Computed values

compound, case, functional, d(Hg–C_ligand) [angstrom], Hg–O(water) bond distance [angstrom]
aqueous [Hg(C5H7O2)(H2O)]⁺, "linear, singlet, ligand bound by 1 C; ligand, in any protonation state: acetylacetonate", B3LYP-D4/C-PCM with no outer waters, 2.103, 2.157